We ran r2SCAN+rVV10 on the reaction Si-C + HCl → Si-Cl + H-C of one molecule with one Si-C bond in hydrogenated amorphous silicon carbonitride (SiCN:H) with 21% H (modelled as Si46N32C26H28) (at one 1.94 Å bond picked for a low transition state, with the attacked Si bonded to 2 N and 2 C, and the leaving C to 4 Si at angles of 85°, 91° and 134° to the bond, in the product) (remark: the glass is a bond-switching model) and found that its distance from the attacked Si to the leaving C is 2.90 Å, its distance from the attacked Si to the molecule's Cl is 2.29 Å, its distance from the molecule's Cl to the transferred H is 3.84 Å and its distance from the leaving C to the transferred H is 1.09 Å.

When the reaction Si-C + HBr → Si-Br + H-C of one molecule with one Si-C bond in non-crystalline SiOCN with 11 atom % H (represented by Si40O40N18C10H14) (at one 1.98 Å bond picked for a low transition state and for a low product, with the attacked Si bonded to 2 O, 1 N and 1 C, and the leaving C to 2 H and 2 Si at angles of 97°, 109° and 140° to the bond, in the product) is calculated with r2SCAN+rVV10 (remark: the glass is a bond-switching model), the distance from the attacked Si to the leaving C is 3.57 Å, the distance from the attacked Si to the molecule's Br is 2.22 Å, the distance from the molecule's Br to the transferred H is 3.91 Å and the distance from the leaving C to the transferred H is 1.09 Å.

When the reaction Si-CH3 + H2S → Si-SH + CH4 of one molecule with one Si-CH3 bond in methyl-terminated OSG (SiCOH) with Me/Si = 1.0 (Si22C22O33H66 cell) (at one 1.84 Å bond picked as typical, with the attacked Si bonded to O at 1.63, O at 1.63, O at 1.63 and C at 1.84 Å, and the leaving C to 3 H and 1 Si at angles of 111°, 111° and 111° to the bond, with the molecule beside it, before it reacts) is calculated with r2SCAN+rVV10 (remark: the glass is a bond-switching model), the distance from the attacked Si to the leaving C is 1.85 Å, the distance from the attacked Si to the molecule's S is 3.86 Å, the distance from the molecule's S to the transferred H is 1.34 Å and the distance from the leaving C to the transferred H is 2.87 Å.